Calculations on LuInSb2O8 [Cm, no. 8] with HSE06+BSE yield a refractive index n at 589 nm with electron-hole interaction of 1.982.
With DFT-r2SCAN, we obtain for Ba6S5Te [C2/m, no. 12] a calculated lowest direct band-gap energy E_dir of 2.466 eV.
Calculations on KBC [P63/mmc, no. 194] with DFT-HSE06 (remark: doubtful: it includes the strain energy of another functional's geometry) yield an E_form of 0.25 eV atom⁻¹.
With DFT-PBEsol, we obtain for BeZnTe2 [P-4m2] (remark: without LO-TO splitting) a highest phonon wavenumber at q = 0 (without LO–TO splitting) of 470 1/cm.